First-principles data

When Li3MgPd4Zn4 (Cm, #8) is calculated with r2SCAN, the mean bond length between the Pd site and its 14 nearest neighbours is 2.850 angstrom.